First-principles data

We ran DFT (r2SCAN) on PtAgAu (space group C2/m) and found that its ΔEf is -0.02 eV atom⁻¹.
When CePa9O20 (space group P-1) is calculated with DFT (r2SCAN), the ΔEf is -3.87 eV atom⁻¹.
When Rb2NaAcBr6 (space group P2_1/c) is calculated with r²SCAN+rVV10, the ΔEf is -2.09 eV atom⁻¹.
We ran r²SCAN+U on Tl3Cd2MnF9 (space group P-3m1) and found that its ΔEf is -2.37 eV atom⁻¹.
When Na3Y2CrO6 (space group C2/m) is calculated with r²SCAN+U, the ΔEf is -2.78 eV atom⁻¹.
We ran DFT (r2SCAN) on CaNi2Ga2 (space group P4/nmm) and found that its ΔEf is -0.45 eV atom⁻¹.
When RaCdOTe (space group P63mc) is calculated with r²SCAN+rVV10, the ΔEf is -1.69 eV atom⁻¹.
We ran DFT (r2SCAN) on Ba2CaNbO6 (space group Fm-3m) and found that its ΔEf is -2.98 eV atom⁻¹.
We ran DFT (r2SCAN) on ZrCuGe2 (space group P4/nmm) and found that its ΔEf is -0.51 eV atom⁻¹.
We ran DFT (r2SCAN) on Na2Li2ZrO4 (space group C2/m) and found that its ΔEf is -2.50 eV atom⁻¹.
When PrFe4B4 (space group P42/n) is calculated with DFT (r2SCAN), the ΔEf is -0.28 eV atom⁻¹.
When CaNiZn2 (space group Cmcm) is calculated with DFT (r2SCAN), the ΔEf is -0.27 eV atom⁻¹.
When Hf4RuIr3 (space group I4/mmm) is calculated with DFT (r2SCAN), the ΔEf is -0.93 eV atom⁻¹.
We ran DFT (r2SCAN) on Na2InNpS4 (space group P2/m) and found that its ΔEf is -1.47 eV atom⁻¹.
We ran DFT (r2SCAN) on LaMgCuSi2 (space group I-4m2) and found that its ΔEf is -0.51 eV atom⁻¹.
We ran DFT (r2SCAN) on Ba2ZrTiS6 (space group R-3m) and found that its ΔEf is -2.00 eV atom⁻¹.